Calculated properties

Task: estimate the SCAN result for a neutral W vacancy in TiWAl6 in P4/mmm (32-atom cell).
Answer: DOS within ~0.4 eV of E_F 0.259 states/eV per atom

Task: estimate the DFT (PBEsol) result for the (001) face of orthorhombic InCl (indium monochloride) in Cmcm (9.0 Å thick).
Answer: surface energy σ 0.17 J/m²

Task: estimate the DFT (r2SCAN) result for the (100) face of monoclinic Zr5CN4 in C2/m (4.7 Å thick).
Answer: DOS within ~0.2 eV of E_F 0.445 states/eV per atom

Task: estimate the HSEsol result for the (110) surface of zinc-blende SiGe in F-43m (3.9 Å film, hydrogen-capped).
Answer: E_vac − E_VBM 5.46 eV

Task: estimate the DFT (PBE) result for N at the C position (N_C) in tetragonal HfC (hafnium(IV) carbide) in I4/mmm (doped with 25% nitrogen and biaxially strained by +1% in the (001) plane).
Answer: DOS within ~0.4 eV of E_F 0.176 states/eV per atom

Task: estimate the DFT (LDA) result for the (100) face of monoclinic YAl4N5 in C2/m (13.0 Å thick).
Answer: E_vac − E_VBM 5.50 eV

Q: What does DFT (PBE) give for the (010) surface of CoNiB2 in Amm2 (5.8 Å film)?
A: The surface energy σ is 2.74 J/m².

Task: estimate the DFT (PBEsol) result for a (100)-oriented slab of ZrTiSi2 (film thickness ~7 Å, plane indexed on the ordered lattice).
Answer: DOS within ~0.2 eV of E_F 0.609 states/eV per atom

Q: What does SCAN give for a neutral Li vacancy in CsCl-type LiHg in Pm-3m (32-atom cell, Li-rich) (remark: doubtful: it includes the strain energy of another functional's geometry)?
A: The defect formation enthalpy ΔH_f is 1.17 eV.

Q: What does MS2 give for a free-standing 2D crystal of monoclinic ReWS4 in Pm (2L)?
A: The DOS within ~0.2 eV of E_F is 0.454 states/eV per atom.

Q: What does DFT (r2SCAN) give for cubic ScNi2 in Fd-3m?
A: The a-axis length is 6.855 Å.
When it is measured, a = 6.926 Å (C15 Cu2Mg type).

Q: What does DFT (PBEsol) give for orthorhombic TaW2 in Fmmm?
A: The DOS within ~0.2 eV of E_F is 0.451 states/eV per atom and the mean magnitude of the group velocity on the Fermi surface is 7.512 10⁵ m/s.